* SnScKBr₆ [P3̄1c, no. 163]: r²SCAN+rVV10 shifted to the HSE06 gap refractive index at long wavelengths 1.97, electronic permittivity 3.86, refractive index at 589 nm 2.06, birefringence at long wavelengths 0.103, birefringence at 589 nm 0.142, Abbe number 13
* Sn₂Zn₂Sr [P4/nmm, no. 129]: r²SCAN electrons per atom (filled shells, Zn 3d) 10, band centre from the Fermi level (filled shells, Zn 3d) -7.87 eV, electrons per atom (filled shells, Sn 5s) 1.7, band centre from the Fermi level (filled shells, Sn 5s) -7.64 eV, electrons per atom (filled shells, Sn 5p) 3.7, band centre from the Fermi level (filled shells, Sn 5p) -2.86 eV
* BaMn2(PO4)2 [R-3]: r²SCAN+U shifted to the HSE06 gap refractive index at long wavelengths 1.73, electronic permittivity 3.00, refractive index at 589 nm 1.75, birefringence at long wavelengths 0.010, birefringence at 589 nm 0.010, Abbe number 60
* EuCaPBr [R3m, no. 160]: r²SCAN+rVV10 field gradient Vzz (Ca) 1.75 ×10²¹ V/m², field gradient's asymmetry (Ca) 0.00, quadrupole coupling size (Ca) 1.73 MHz, highest NQR line (Ca) 0.371 MHz, field gradient Vzz (Eu) 6.09 ×10²¹ V/m², field gradient's asymmetry (Eu) 0.00
* In₉HfLa₂ [P4/mmm, no. 123]: r²SCAN permittivity at 633 nm (ε1) -14, permittivity at 633 nm (ε2) 24
* CoCr₃Ti₂ [R3̄m, no. 166]: r²SCAN volume 13.3 Å³ per atom
* Pt₃PdY₄ [Pmm2, no. 25]: r²SCAN mean interband ε2 from 800 to 2500 nm 24
* C12H11N3OS [P-1]: r²SCAN+rVV10 energy of formation -0.02 eV per atom
* AlMnRu₂ [P4/mmm, no. 123]: r²SCAN mean Bader basin volume (Ru) 19.0 Å³, mean Bader basin volume (Mn) 9.9 Å³, mean Bader basin volume (Al) 5.0 Å³
* AlMnLa₃S₇ [P6₃, no. 173]: r²SCAN electrons per atom (filled shells, La 5d) 1.7, electrons per atom (filled shells, La 4f) 0.2, band centre from the valence band top (filled shells, La 4f) -1.84 eV, electrons per atom (filled shells, Mn 3d) 5.3, band centre from the valence band top (filled shells, Mn 3d) -2.59 eV, electrons per atom (filled shells, Al 3p) 1.6
* Te₂SO₇ [Pmn2₁, no. 31]: r²SCAN+rVV10 electron mass (along c) 1.6 m_e, electron mass (along a) 1.6 m_e, electron mass (along b) 2.4 m_e
* SrCu2S2 [Fddd]: r²SCAN + spin-orbit coupling valence spin splitting 0.00 meV, valence spin splitting coefficient α 0.00 eV Å, conduction spin splitting 0.00 meV, conduction spin splitting coefficient α 0.00 eV Å
* BiCdBaK₂Sb [Pmc2₁, no. 26]: HSE06 theoretical least direct gap 0.43 eV, theoretical band gap with spin-orbit coupling 0.05 eV, theoretical least direct gap with spin-orbit coupling 0.05 eV
* AlAuMgCa [Cmc2₁, no. 36]: r²SCAN width of hyperbolic range 0.00 eV, mean interband ε2 from 800 to 2500 nm 32
* TmHo₂Tl₃Se₆ [C2/m, no. 12]: r²SCAN+rVV10 (remark: 4f levels left out) theoretical band gap 1.39 eV
* ThHSI [R3m, no. 160]: r²SCAN+rVV10 energy of formation -1.55 eV per atom
* Au₂Ag₃La₂ [C2/m, no. 12]: r²SCAN field gradient Vzz (La) 3.43 ×10²¹ V/m², field gradient's asymmetry (La) 0.58, quadrupole coupling size (La) 17.1 MHz, highest NQR line (La) 3.54 MHz
* Ga₂CuIr₂MnV₂ [P4̄m2, no. 115]: r²SCAN sizes of spin moments (with spin-orbit coupling, Mn) 3.36 μB
* ZnBa₄O [Cmcm, no. 63]: r²SCAN mean Bader charge (Ba) 0.83 e, mean Bader charge (Zn) -1.83 e, mean Bader charge (O) -1.49 e
* Co₃Ta₂P [P6₃/mmc, no. 194]: r²SCAN wavelength (dip in reflectance) 510 nm, reflectance (dip in reflectance) 49 %
* MnGaNbO6 [P42nm]: r²SCAN+U electrons per atom (filled shells, Mn 3d) 4.7, band centre from the valence band top (filled shells, Mn 3d) -4.24 eV, electrons per atom (filled shells, Ga 4s) 0.5, band centre from the valence band top (filled shells, Ga 4s) -6.36 eV, electrons per atom (filled shells, Ga 4p) 0.7, band centre from the valence band top (filled shells, Ga 4p) -4.41 eV
* Zn₂Ag₃Ca [Cmcm, no. 63]: r²SCAN nearest neighbours (Ag–Zn) 2.60 Å, nearest neighbours (Ca–Ag) 3.26 Å
* Sn₂CsBr₅ [I4/mcm, no. 140]: r²SCAN+rVV10 shifted to the HSE06 gap onset of direct absorption at 1 per μm 3.30 eV, theoretical onset above band gap 0.21 eV, onset of direct absorption at 10 per μm 3.44 eV, direct absorption at 589 nm 0.00 per μm, efficiency of an ideal solar cell 0.5 μm thick by direct absorption 2.1 %
* RhMnHf₂ [P4/mmm, no. 123]: r²SCAN nearest neighbours (Hf–Mn) 2.72 Å, nearest neighbours (Hf–Rh) 2.81 Å